[optB88-vdW on rev-vdW-DF2 geometries] bare anatase TiO2(101), ordered monolayer of the sulfonic acid C4H10O3S (R-SO3H → RSO3* + H*, R = butyl, H* on a surface anion), 5.17 molecules per nm², 2 per cell (remark: this kind of calculation missed its lab check; such changes were mostly too negative): surface-dipole contribution to the work function change on coating (vacuum-level step, no band bending) = -0.91 eV